{"compound": "BeWB", "space_group": "#194", "method": "DFT-PBEsol", "ΔE_f [eV per atom]": -0.3}
{"compound": "Ta₂BaS₄", "space_group": "#19", "method": "r2SCAN+rVV10", "ΔE_f [eV per atom]": -1.6}
{"compound": "LiB₂N₂I", "space_group": "#44", "method": "rev-vdW-DF2", "ΔE_f [eV per atom]": -1.3}
{"compound": "GaScSb₂O₆", "space_group": "#146", "method": "r2SCAN+rVV10", "ΔE_f [eV per atom]": -2.2}
{"compound": "LiCu3S2", "space_group": "P-4m2", "method": "hybrid DFT (HSE06)", "ΔE_f [eV per atom]": -0.6}
{"compound": "WZn7", "space_group": "Fm-3m", "method": "DFT (r2SCAN)", "ΔE_f [eV per atom]": 0.1}
{"compound": "CrZrB₄", "space_group": "#65", "method": "DFT-PBE", "ΔE_f [eV per atom]": -0.7}
{"compound": "Hg2O", "space_group": "P3121", "method": "r2SCAN+rVV10", "ΔE_f [eV per atom]": -0.3}
{"compound": "CoTa₄Si", "space_group": "#124", "method": "r2SCAN+rVV10", "ΔE_f [eV per atom]": -0.4}
{"compound": "TlRbBr₂", "space_group": "#225", "method": "r2SCAN+rVV10", "ΔE_f [eV per atom]": -1.5}